formula & space group & method & calculated DD-RSH-CAM minimum direct gap minus fundamental gap [eV] \\
\hline
tetragonal bismuthyl chloride & P4/nmm, no. 129 & DD-RSH-CAM with spin-orbit coupling & 0.55 \\